DFT results

La4SnPbO10 (P2/m), +4.5% uniaxial strain along [010]; HSE; d_max from Sn to its first coordination shell 2.212 Å; avg. transverse strain εT -1.511 %
SrMgSn2Se4 (Cmmm), +1.5% biaxial strain in the (100) plane; r²SCAN; d_max from Sn to its first coordination shell 3.025 Å; strain perpendicular to the (100) plane -1.063 %
Pb3Ti2SnO9 (Cm), -4.5% uniaxial strain along [001]; r²SCAN; d_max from Sn to its first coordination shell 2.121 Å; avg. transverse strain εT 1.084 %
monoclinic SnSeO5 (C2/c), at 1.5 GPa; r²SCAN; d_max from Sn to its first coordination shell 2.140 Å; volumetric strain -2.495 %
monoclinic SnCu4GeTe6 (Cm), +1% uniaxial strain along [010]; r²SCAN; d_max from Sn to its first coordination shell 2.862 Å; avg. transverse strain εT -0.282 %
orthorhombic ordered Sn0.75Si0.25 (Imm2), at 0.5 GPa; r²SCAN; d_max from Sn to its first coordination shell 2.846 Å; volumetric strain -0.958 %
orthorhombic SnZnSCl2 (Cmcm); r²SCAN+rVV10; d_max from Sn to its first coordination shell 2.840 Å
orthorhombic Pb2Sn2SeTe3 (Cmmm); r²SCAN; d_max from Sn to its first coordination shell 3.252 Å